Crystal & Space group & Functional & Bulk modulus [GPa] \\
\hline
HfZr2N2Te & P63/mmc & DFT (r2SCAN) & 185 \\